First-principles data

formula	case	functional	remark	result
silicon-rich amorphous SiN:H network in which H makes up 13% of the atoms (Si52N56H16 cell)	reaction Si-N + H2O → Si-OH + H-N of one molecule with one Si-N bond, at one 1.75 Å bond picked for a low transition state, with the attacked Si bonded to 3 N and 1 Si, and the leaving N to 1 H and 2 Si at angles of 109° and 123° to the bond	rev-vdW-DF2 on r2SCAN+rVV10 geometries	barely checked against measurements; the glass is a bond-switching model; probably about 0.2 eV too low, to judge by coupled cluster on molecules; the attacked bond doesn't fully break	transition-state energy (relative to the free gas and the empty glass) 0.05 eV; activation barrier (from the molecule's lowest state beside the bond) 0.57 eV
bare Cu(111)	reaction RuO4 → RuO3* + O* at a full inhibitor layer of 3-hexyne (bound by hexyne → C6H9* + ½ H2; 2.7 per nm²), 1.48 nm² cell	r2SCAN+rVV10	not checked against measurements; the inhibitors move aside, over an unknown barrier	transition-state energy (relative to the separated reactants) -2.97 eV; activation barrier (from the adsorbed state) 0.51 eV; shift of the transition-state energy by the inhibitor (inhibited less uninhibited surface, each at its best site) -0.16 eV; reaction energy (from the separated reactants to the adsorbed products) -3.18 eV
clean W(110)	reaction HfCl4 → HfCl3* + Cl* at a full inhibitor layer of butanoic acid (bound by nPrCOOH → C4H7O* + O* + ½ H2; 4.0 per nm²), less one molecule per cell,, 1.48 nm² cell	optB88-vdW//r2SCAN+rVV10	not checked against measurements; from a constrained structure, not a true saddle; the inhibitors move aside, over an unknown barrier	transition-state energy (relative to the separated reactants) -2.25 eV; shift of the transition-state energy by the inhibitor (inhibited less uninhibited surface, each at its best site) 0.19 eV
methylated amorphous SiO2 (a model of SiOCH), with 2.8 Si-CH3 and 1.4 OH per nm²	reaction O-H* + Ir(acac)3 → O-Ir(acac)2* + Hacac (Ir(acac)3 = tris(acetylacetonato)iridium) at a full inhibitor layer of (dimethylamino)trimethylsilane (bound by SiMe3(NMe2) + H* → SiC3H9* + C2H7N; 0.7 per nm²), 1.45 nm² cell	rev-vdW-DF2//r2SCAN+rVV10	not checked against measurements; one patch of a glass that a learned potential made; the slab may have a lower form	transition-state energy (relative to the separated reactants) 1.58 eV; reaction energy (from the separated reactants to the adsorbed products) 0.79 eV; reaction energy (from the separated reactants to the separated products) 2.36 eV